Computed values

Ag4SnSiS2Te4 (space group Cm), +2.4% uniaxial strain along [010]
functional: r²SCAN-L
computed electronic band gap: 0.3 eV